RuOs3Si4 (#229) / PET-OMAD-S (machine-learned potential) / transverse wave speed c_T in a polycrystalline solid: 3.149 km/s / Debye temperature from elastic constants: 450.4 K
antifluorite Mg2Si, +3% axial strain in the [001] direction / PBEsol / transverse wave speed c_T in a polycrystalline solid: 4.609 km/s / Debye temperature from elastic constants: 543.9 K; vs lab value: unstrained Mg2Si (Fm-3m): Debye temperature = 450 K (300 K)